Calculations on Sb on Te's site in MgCdZn2Te4 [I-42m] with the study of a defect (r2SCAN, against HSE06's band edges, with one trapped carrier's self-interaction removed) yield a mid-gap defect formation energy in the most favourable chemical-potential limit of 0.62 eV.